DFT-PBE predicts that IrAgNiAl9 [P4mm] (remark: doubtful) has an electronic DOS in a window of about ±0.4 eV centered on the Fermi energy of 0.376 states/eV per atom.